DFT results

| formula | system | theory | remark | result |
|---|---|---|---|---|
| (0001) face of ruthenium with 25% of its hcp hollows filled by oxygen in a 2×2 superstructure | C atom (in C9H9O3Ru; bonded to 3 C and Ru; one of 2 alike) of the adsorbed product of the step Ru(dmbd)(CO)3 → C9H9O3Ru* + H* (Ru(dmbd)(CO)3 dissociates at a C-H bond of one of the diene's methyls; dmbd = 2,3-dimethylbutadiene), surface concentration Γ = 0.99 nm⁻² | RPBE ΔSCF on r2SCAN+rVV10 geometries | not checked against measurements; the product may have lower forms | core-level C 1s binding-energy shift (relative to C bonded to 3 C and Ru in gaseous Ru(dmbd)(CO)3, after adding the adsorbate-free surface's work function) -1.20 eV |
| bare (110)-oriented molybdenum surface | C atom (bonded to 3 H and N; one of 8 alike) of intact adsorbed Ti(NMe2)4, surface concentration Γ = 0.89 nm⁻² | r2SCAN ΔSCF on r2SCAN+rVV10 geometries | not checked against measurements; the hole is probably overscreened in this small cell; a charge-transfer final state, so the main line may lie higher | Fermi-referenced C 1s BE plus the adsorbate-free surface's work function, minus the 1s BE of carbon bonded to 3 H and N in gas-phase TDMAT 0.04 eV; final-state (screening) part of the C 1s shift (relative to C bonded to 3 H and N in gaseous Ti(NMe2)4, after adding the adsorbate-free surface's work function) -1.60 eV |
| amorphous SiO2 with 4.1 OH groups/nm² | C atom (in a molecule with no bond to the surface; bonded to 2 H, C and S) of intact adsorbed BuSH, surface concentration Γ = 0.69 nm⁻² | r2SCAN ΔSCF on r2SCAN+rVV10 geometries | not checked against measurements; one small patch, and a learned potential made the glass; the surface is metastable, as it has a lower form | core-level C 1s binding-energy shift (relative to C bonded to 2 H, C and S in gaseous BuSH) 0.02 eV; initial-state part of the C 1s shift (relative to C bonded to 2 H, C and S in gaseous BuSH) 0.75 eV; final-state (screening) part of the C 1s shift (relative to C bonded to 2 H, C and S in gaseous BuSH) -0.73 eV |
| a-Al2O3 (7.2 F/nm²) | C atom (bonded to 3 H and C) of intact adsorbed EtOH, surface concentration Γ = 0.90 nm⁻² | r2SCAN ΔSCF on r2SCAN+rVV10 geometries | not checked against measurements; one small patch, and a learned potential made the glass; the surface is metastable, as it has a lower form | core-level C 1s binding-energy shift (relative to C bonded to 3 H and C in gaseous EtOH) 0.85 eV; initial-state part of the C 1s shift (relative to C bonded to 3 H and C in gaseous EtOH) 1.69 eV; final-state (screening) part of the C 1s shift (relative to C bonded to 3 H and C in gaseous EtOH) -0.84 eV |
| bare Si(100) in the p(2×2) buckled-dimer reconstruction | C atom (bonded to 2 H, N and C; one of 2 alike) of intact adsorbed SiH3(NEt2), surface concentration Γ = 0.85 nm⁻² | r2SCAN ΔSCF on r2SCAN+rVV10 geometries | not checked against measurements; at best metastable, as a reacted form is lower | core-level C 1s binding-energy shift (relative to C bonded to 2 H, N and C in gaseous SiH3(NEt2)) -0.41 eV; initial-state part of the C 1s shift (relative to C bonded to 2 H, N and C in gaseous SiH3(NEt2)) 1.56 eV; final-state (screening) part of the C 1s shift (relative to C bonded to 2 H, N and C in gaseous SiH3(NEt2)) -1.97 eV |
| bare m-HfO2(-111) surface | C atom (in C4H10N; bonded to N and 3 C) of reacted SiH2(NHtBu)2 (split into C4H12NSi (on Hf and O) and C4H10N (on Hf)), surface concentration Γ = 0.76 nm⁻² | PBEsol ΔSCF on r2SCAN+rVV10 geometries | not checked against measurements; other products may be lower | core-level C 1s binding-energy shift (relative to C bonded to N and 3 C in gaseous SiH2(NHtBu)2) -0.50 eV |
| β-Si3N4(0001) surface with 6.0 NH2 and 6.0 NH groups per nm² | C atom (bonded to 3 H and Zn; one of 2 alike) of intact adsorbed ZnMe2, surface concentration Γ = 0.67 nm⁻² | HSE06 ΔSCF on r2SCAN+rVV10 geometries | not checked against measurements | core-level C 1s binding-energy shift (relative to C bonded to 3 H and Zn in gaseous ZnMe2) -2.37 eV |
| bare (111)-oriented iridium surface | C atom (in CH3; bonded to 3 H, and to Ir of the surface) of reacted AlHMe2 (split into CH3Al (on Ir), H (on Ir) and CH3 (on Ir)), surface concentration Γ = 0.98 nm⁻² | r2SCAN ΔSCF on r2SCAN+rVV10 geometries | not checked against measurements; other products may be lower | core-level C 1s binding-energy shift (relative to C bonded to 3 H and Al in gaseous AlHMe2, after adding the adsorbate-free surface's work function) -1.41 eV; initial-state part of the C 1s shift (relative to C bonded to 3 H and Al in gaseous AlHMe2, after adding the adsorbate-free surface's work function) 1.69 eV; final-state (screening) part of the C 1s shift (relative to C bonded to 3 H and Al in gaseous AlHMe2, after adding the adsorbate-free surface's work function) -3.10 eV |
| amorphous InGaZnO4 with 6.9 OH per nm² | C atom (bonded to 3 H and Si; one of 2 alike) of intact adsorbed SiMe2(NMe2)2, coverage 0.86 per nm² | r2SCAN ΔSCF on r2SCAN+rVV10 geometries | not checked against measurements; one small patch, and a learned potential made the glass; the surface is metastable, as it has a lower form; a bond of the surface opens | C 1s binding energy shift relative to C bonded to 3 H and one Si in gas-phase SiMe2(NMe2)2 -0.48 eV; C 1s XPS binding energy shift due to initial-state effects, relative to C attached to 3 H and Si in bis(dimethylamino)dimethylsilane (BDMADMS) vapor 0.39 eV; final-state contribution to the C 1s binding-energy shift relative to C bonded to 3 H and Si in gas-phase SiMe2(NMe2)2 -0.87 eV |